gaseous SiFBr2⁺, singlet, cation of: dibromofluorosilyl radical by ωB97X-D3(BJ) => vibrational zero-point energy 0.167 eV